1. wurtzite GaN (#186), Fe_Ga–V_N, net spin moment: 4 μB for charge 0, 3 μB for charge -1: r2SCAN meta-GGA (remark: such barriers missed their lab check, and real ones can be far lower) classical activation energy for electron capture at charge 0, from the CC diagram 0.00 eV, activation barrier for capture of an electron at charge 0, Marcus model 0.00 eV, non-radiative hole-capture barrier by Marcus theory, starting from charge state -1 0.34 eV
2. hexagonal La2O3 (P-3m1), Ge on La's site, net spin 0 μB at charge +1 and 1 μB at charge 0: HSE06 hybrid DFT (remark: one charge is never the lowest (negative U); from an extrapolated curve; such barriers missed their lab check, and real ones can be far lower) classical activation energy for electron capture at charge +1, from the CC diagram 0.03 eV, activation barrier for capture of an electron at charge +1, Marcus model 0.05 eV
3. zircon-type ZrSiO4, V_O, net spin moment: 0 μB for charge 0, 1 μB for charge -1: r2SCAN meta-GGA (remark: from an extrapolated curve; such barriers missed their lab check, and real ones can be far lower) classical activation energy for electron capture at charge 0, from the CC diagram 0.07 eV, activation barrier for capture of an electron at charge 0, Marcus model 0.08 eV
4. beta-Ga2O3, H_i–O_i, M_tot = 1 μ_B at q = 0, M_tot = 0 μ_B at q = -1, metastable state at q = -1: r2SCAN meta-GGA (remark: one charge is never the lowest (negative U); the carrier changes its orbital on the way; the host also self-traps holes; from an extrapolated curve; such barriers missed their lab check, and real ones can be far lower) classical hole capture barrier at charge -1 from the configuration coordinate diagram 0.01 eV
5. alpha-quartz SiO2 (#154), Mg_Si–P_Si, M_tot = 0 μ_B at q = +1, M_tot = 1 μ_B at q = 0, metastable state at q = 0: HSE06 hybrid DFT (remark: it has rearranged away from the named sites; a lower electronic state was found; one vibration describes it poorly; from an extrapolated curve; such barriers missed their lab check, and real ones can be far lower) classical activation energy for electron capture at charge +1, from the CC diagram 0.09 eV
6. HfZrO4 (Pc), vacancy of O next to a vacancy of Zr, on the O site with 2 Hf + 1 Zr neighbours at a mean 2.11 Å, net spin 1 μB at charge +1 and 0 μB at charge 0, in a metastable form at charge 0: HSE06 hybrid DFT (remark: such barriers missed their lab check, and real ones can be far lower) classical activation energy for electron capture at charge +1, from the CC diagram 1.12 eV, activation barrier for capture of an electron at charge +1, Marcus model 0.98 eV
7. ZnGaInO4 (#10), N_O–Zn_Ga, ordered cation arrangement, at the O site with 1 Ga and 3 In nearest neighbours, mean distance 2.15 Å, net magnetization 1 μB in charge state +3 and 2 μB in charge state +2, metastable structure in charge state +2: HSE06 hybrid DFT (remark: it has rearranged away from the named sites; an unsure charge correction; such barriers missed their lab check, and real ones can be far lower) classical hole capture barrier at charge +2 from the configuration coordinate diagram 0.71 eV
8. wurtzite AlN, W_Al, net spin moment: 3 μB for charge 0, 4 μB for charge -1: DD-r²SCAN (remark: the spin is unsure; such barriers missed their lab check, and real ones can be far lower) classical activation energy for electron capture at charge 0, from the CC diagram 0.53 eV, activation barrier for capture of an electron at charge 0, Marcus model 0.15 eV
9. monoclinic HfO2 (P21/c), Si on Hf's site next to a vacancy of O, on the O site with 3 Hf neighbours at a mean 2.08 Å, net spin 0 μB at charge -2 and 1 μB at charge -3, in a metastable form at charge -3: HSE06 hybrid DFT (remark: it has rearranged away from the named sites; one charge is never the lowest (negative U); such barriers missed their lab check, and real ones can be far lower) classical activation energy for electron capture at charge -2, from the CC diagram 0.14 eV
10. zinc-blende ZnSe (F-43m), As on Se's site, net spin 1 μB at charge 0 and 0 μB at charge -1: DD-r²SCAN (remark: the carrier changes its orbital on the way; such barriers missed their lab check, and real ones can be far lower) classical activation energy for electron capture at charge 0, from the CC diagram 0.89 eV, activation barrier for capture of an electron at charge 0, Marcus model 1.80 eV, non-radiative hole-capture barrier by Marcus theory, starting from charge state -1 0.06 eV
11. diamond cubic Si (#227), Sn_Si–Cl_i, net spin moment: 0 μB for charge +1, 1 μB for charge 0: HISS (remark: the pair isn't bound at some charges; one vibration describes it poorly; from an extrapolated curve; such barriers missed their lab check, and real ones can be far lower) classical activation energy for electron capture at charge +1, from the CC diagram 0.02 eV, activation barrier for capture of an electron at charge +1, Marcus model 0.03 eV, non-radiative hole-capture barrier by Marcus theory, starting from charge state 0 1.78 eV
12. sapphire (Al2O3), C_O–V_O, M_tot = 1 μ_B at q = -1, M_tot = 0 μ_B at q = -2, metastable state at q = -2: HSE06 hybrid DFT (remark: such barriers missed their lab check, and real ones can be far lower) classical activation energy for electron capture at charge -1, from the CC diagram 0.33 eV, activation barrier for capture of an electron at charge -1, Marcus model 0.36 eV
13. HfSiO4 (I41/amd), Fe on Hf's site, net spin 6 μB at charge 0 and 5 μB at charge -1: HSE06 hybrid DFT (remark: the spin is unsure; from an extrapolated curve; such barriers missed their lab check, and real ones can be far lower) classical hole capture barrier at charge -1 from the configuration coordinate diagram 0.03 eV, non-radiative hole-capture barrier by Marcus theory, starting from charge state -1 0.06 eV
14. baddeleyite (ZrO2), N_i, M_tot = 0 μ_B at q = +1, M_tot = 1 μ_B at q = 0, metastable state at q = +1: HISS (remark: a lower electronic state was found; one charge is never the lowest (negative U); the carrier changes its orbital on the way; one vibration describes it poorly; the host also self-traps holes; such barriers missed their lab check, and real ones can be far lower) classical hole capture barrier at charge 0 from the configuration coordinate diagram 0.19 eV
15. ZnTe (#216), Co_Zn, net spin moment: 3 μB for charge 0, 2 μB for charge -1: DD-r²SCAN (remark: from an extrapolated curve; such barriers missed their lab check, and real ones can be far lower) classical activation energy for electron capture at charge 0, from the CC diagram 0.81 eV
16. cubic GaSb, Sb_Ga, net spin moment: 1 μB for charge +1, 0 μB for charge 0: r2SCAN meta-GGA (remark: one charge would lose its carrier to a band; such barriers missed their lab check, and real ones can be far lower) classical activation energy for electron capture at charge +1, from the CC diagram 0.03 eV, activation barrier for capture of an electron at charge +1, Marcus model 0.03 eV, classical hole capture barrier at charge 0 from the configuration coordinate diagram 0.68 eV, non-radiative hole-capture barrier by Marcus theory, starting from charge state 0 0.98 eV